{"compound": "isolated slab with 5 metal-atom layers built from bulk ferroelectric Pca21 Hf0.5Zr0.5O2 in the (011) orientation", "system": "polarization along the c axis, alternating Hf/Zr layers, bare surfaces", "method": "LDA on r2SCAN+rVV10 geometries", "remark": "not checked against measurements", "energy of the uncleaved crystal above the bulk monoclinic phase (space group P21/c) [meV per cation]": 43.3}